First-principles data

Task: estimate the HSE06+D3(BJ) result for Nb3TeSe8 in C2/m (remark: doubtful: the cell and its end members may not have kept one structure).
Answer: mixing energy relative to TeSe$_2$ and NbSe$_2$ in the C2/m structure 68.65 meV per atom